| formula | space group | functional | result |
|---|---|---|---|
| CsPdPaSe3 | P21/m | r2SCAN+rVV10 | Cs-site Vzz -6.63 ×10²¹ V/m²; Cs quadrupolar asymmetry parameter ηQ 0.64; unsigned quadrupole coupling constant (QCC) of Cs 0.550 MHz; highest pure quadrupole resonance frequency of cesium 0.113 MHz |
| Np2BrCl5 | Pm | HSE06 hybrid DFT | theoretical lowest direct bandgap 3.76 eV |